## baddeleyite-type hafnium dioxide, Ba(Hf)–Sr(Hf) pair, in its lowest form at each charge
r²SCAN results
remark: the pair may not be bound; not checked against measurements
lowest of the three principal elastic dipole components, charge -4, Fermi level pinned to the VBM (positive = lattice dilation): 14.0 eV
middle principal elastic dipole moment at charge -4, Fermi level at VBM (sign convention: positive expands the crystal): 41.3 eV
largest principal value of the elastic dipole tensor in charge state -4 with the Fermi level at the VBM (positive for lattice expansion): 44.2 eV

## 3C-carborundum [F-43m, no. 216], S(i) center, in the lowest form on its migration path
r²SCAN results
remark: not checked against measurements
lowest of the three principal elastic dipole components, charge +2, Fermi level pinned to the VBM (positive = lattice dilation): 19.9 eV
middle principal elastic dipole moment at charge +2, Fermi level at VBM (sign convention: positive expands the crystal): 23.6 eV
largest principal value of the elastic dipole tensor in charge state +2 with the Fermi level at the VBM (positive for lattice expansion): 45.0 eV

## α-Al2O3 [R-3c], Mg on Al's site next to N on O's site, in its lowest form at each charge
r²SCAN results
remark: the supercell may bias an open shell's anisotropy; not checked against measurements
lowest of the three principal elastic dipole components, charge +1, Fermi level pinned to the VBM (positive = lattice dilation): 5.7 eV
middle principal elastic dipole moment at charge +1, Fermi level at VBM (sign convention: positive expands the crystal): 13.6 eV
largest principal value of the elastic dipole tensor in charge state +1 with the Fermi level at the VBM (positive for lattice expansion): 21.3 eV

## α-quartz silicon dioxide, As(Si)–Ga(Si) pair, in its lowest form at each charge
HSE results
remark: the supercell may bias an open shell's anisotropy; not checked against measurements
lowest of the three principal elastic dipole components, charge +1, Fermi level pinned to the VBM (positive = lattice dilation): -3.7 eV
middle principal elastic dipole moment at charge +1, Fermi level at VBM (sign convention: positive expands the crystal): 1.0 eV
largest principal value of the elastic dipole tensor in charge state +1 with the Fermi level at the VBM (positive for lattice expansion): 3.3 eV

## ordered Hf0.5Zr0.5O2 [Pc, no. 7], Sc(Hf)–W(Hf) pair, an ordered alloy, in its lowest form at each charge
HSE results
remark: the supercell may bias an open shell's anisotropy; not checked against measurements
lowest of the three principal elastic dipole components, charge -1, Fermi level pinned to the VBM (positive = lattice dilation): -5.1 eV
middle principal elastic dipole moment at charge -1, Fermi level at VBM (sign convention: positive expands the crystal): -1.6 eV
largest principal value of the elastic dipole tensor in charge state -1 with the Fermi level at the VBM (positive for lattice expansion): -0.6 eV

## cubic yttrium(III) oxide [Ia-3, no. 206], Ge(Y)–Ge(Y) pair, in its lowest form at each charge
HSE results
remark: not checked against measurements
lowest of the three principal elastic dipole components, charge -2, Fermi level pinned to the VBM (positive = lattice dilation): 4.0 eV
middle principal elastic dipole moment at charge -2, Fermi level at VBM (sign convention: positive expands the crystal): 8.8 eV
largest principal value of the elastic dipole tensor in charge state -2 with the Fermi level at the VBM (positive for lattice expansion): 15.1 eV

## wurtzite gallium(III) nitride [P6_3mc, no. 186], Si(Ga)–Zn(Ga) pair, in its lowest form at each charge
r²SCAN results
remark: not checked against measurements
lowest principal elastic dipole moment at charge 0 (positive sign: defect expands the lattice): -5.3 eV
middle principal value of the elastic dipole tensor Pij at q = 0 (positive = expands the crystal): -5.1 eV
largest principal value of the elastic dipole tensor in charge state 0 (positive for lattice expansion): -4.2 eV

## rutile germanium oxide [P4_2/mnm, no. 136], Al(Ge)–Sb(Ge) pair, in its lowest form at each charge
DD-r²SCAN results
remark: not checked against measurements
lowest principal elastic dipole moment at charge 0 (positive sign: defect expands the lattice): 7.4 eV
middle principal value of the elastic dipole tensor Pij at q = 0 (positive = expands the crystal): 10.8 eV
largest principal value of the elastic dipole tensor in charge state 0 (positive for lattice expansion): 12.5 eV

## wurtzite AlN [P63mc], S on N's site next to Ti on Al's site, in its lowest form at each charge
DD-r²SCAN results
remark: not checked against measurements
lowest of the three principal elastic dipole components, charge +1, Fermi level pinned to the VBM (positive = lattice dilation): 20.8 eV
middle principal elastic dipole moment at charge +1, Fermi level at VBM (sign convention: positive expands the crystal): 22.2 eV
largest principal value of the elastic dipole tensor in charge state +1 with the Fermi level at the VBM (positive for lattice expansion): 22.9 eV

## HfSiO4 [I41/amd], La on Hf's site next to a vacancy of O, in its lowest form at each charge
DD-r²SCAN results
remark: not checked against measurements
lowest of the three principal elastic dipole components, charge +1, Fermi level pinned to the VBM (positive = lattice dilation): 17.1 eV
middle principal elastic dipole moment at charge +1, Fermi level at VBM (sign convention: positive expands the crystal): 18.2 eV
largest principal value of the elastic dipole tensor in charge state +1 with the Fermi level at the VBM (positive for lattice expansion): 31.0 eV